{"formula": "LaBiO3", "sg": "No. 14", "xc": "HSE06", "computed direct band gap [eV]": 2.848}
{"formula": "SbSe2", "sg": "C2/m", "xc": "HSE06+D3", "computed direct band gap [eV]": 1.424}